DFT results

We ran rev-vdW-DF2 on the transition state for diffusion of N into the ferromagnetic Co(0001) surface (the most weakly bound atom of an adsorbed layer of 10.5 N atoms/nm² (5 per cell), with the others left on the surface, between its most stable site on the surface and that up to 2.15 Å deep) and found that its N z-coordinate relative to the top atoms of the clean slab (positive towards vacuum) is -0.04 Å, its minimum N–Co interatomic distance is 1.67 Å, its nearest-neighbor N–N distance between this atom and the rest of the layer is 2.78 Å, its Bader charge on N is -0.89 e and its shift in the total slab moment is -11 μ_B.

We ran rev-vdW-DF2 on the TS for inward diffusion of N at Si-terminated ZrSi2(021) (axes c < a < b, the most weakly bound atom of an adsorbed layer of 9.8 N atoms/nm² (6 per cell), with the others left on the surface, between its most stable site up to 2.58 Å deep and that 2.58 to 5.16 Å deep) (remark: the layer reconstructs the surface, and other reconstructions may be lower) and found that its N z-coordinate relative to the top atoms of the clean slab (positive towards vacuum) is -2.95 Å, its minimum N–Si interatomic distance is 1.89 Å, its minimum N–Zr interatomic distance is 2.10 Å, its nearest-neighbor N–N distance between this atom and the rest of the layer is 3.57 Å and its Bader charge on N is -1.97 e.